Calculated properties

h-boron nitride [P6$_{3}$/mmc], substitutional Si impurity at the B site neighboring a substitutional C impurity at the B site (Si$_{B}$–C$_{B}$), at the measured lattice, charge +1, spin 1/2, about C1 symmetry, nucleus: N with 3 B at 1.45 Å, 3.0 Å from the atom with the most spin by r2SCAN on HSE06 geometries -> ¹⁴N nuclear quadrupole coupling constant -0.02 MHz, atomic spin population (Voronoi partitioning) 0.092 electrons
wurtzite aluminum nitride [P6$_{3}$mc], substitutional O impurity at the N site neighboring a substitutional Mg impurity at the Al site (O$_{N}$–Mg$_{Al}$), charge +1, spin 1/2, about Cs symmetry, nucleus: N with 4 Al at 1.89 to 1.90 Å, 2.92 Å from the atom with the most spin, mean of 2 alike by r2SCAN on HSE06 geometries -> ¹⁴N nuclear quadrupole coupling constant 0.42 MHz, atomic spin population (Voronoi partitioning) 0.062 electrons